DFT results

Crystal, Symmetry, Case, Method, Remark, Net spin on the atom (in its Voronoi cell) [electrons]
baddeleyite-type HfO2, -, "Cd atom occupying a Hf lattice site, charge -1, spin 1/2, about C1 symmetry, nucleus: Hf with 7 O at 1.98 to 2.31 Å, 4.69 Å from the atom with the most spin", DD-PBE0 on HSE06 geometries, this charge is never the stable one, 0.002
3C-SiC, F-43m, "defect pair of a B atom occupying a C lattice site and an interstitial H atom, 3C polytype, charge +1, spin 1/2, about C2v symmetry, nucleus: Si with 4 C at 1.88 to 1.90 Å, 4.78 Å from the atom with the most spin, mean of 2 alike", DD-PBE0 on HSE06 geometries, probably depends on the cell's size, 0.009